Calculated properties

amorphous Al₂O₃ with a surface fluorine density of 7.2 nm⁻², surface Al atom (bonded to F and 3 O, and to N of the adsorbate; 1.6 Å below the adsorbate-free surface's top heavy atom) beside intact adsorbed SiH(NMe2)3, surface coverage 0.90 nm⁻² | r2SCAN on r2SCAN+rVV10 geometries (remark: one small patch, and a learned potential made the glass; the surface is metastable, as it has a lower form) | Al Bader charge (ground state) 2.51 e | q_Bader(Al) with the core hole (hole charge included) 2.90 e
aluminum nitride, defect pair of Si replacing Al and O replacing N (Si_Al–O_N), q = 0 | r2SCAN | q_Bader(Al) averaged over 2 atoms 5.2 Å from the defect center 2.40 e
pristine NiAl (110) facet, surface Al atom (bonded to 6 Ni and 4 Al, and to N and Si of the adsorbate; level with the adsorbate-free surface's top heavy atom) beside reacted trisilylamine (split into H7NSi3 (on Al and Ni) and 2 × H (on Ni)), surface coverage 1.08 nm⁻² | r2SCAN on r2SCAN+rVV10 geometries (remark: other products may be lower) | Al Bader charge (ground state) 1.91 e | q_Bader(Al) with the core hole (hole charge included) 0.47 e
pristine RuAl (110) facet, surface Al atom (bonded to 6 Ru and 4 Al, and to Cl and P of the adsorbate; level with the adsorbate-free surface's top heavy atom; one of 2 alike) beside reacted PCl3 (split into P (on Al and Ru) and 3 × Cl (on Al and Ru)), surface coverage 1.00 nm⁻² | r2SCAN on r2SCAN+rVV10 geometries (remark: other products may be lower) | Al Bader charge (ground state) 2.05 e | q_Bader(Al) with the core hole (hole charge included) 0.78 e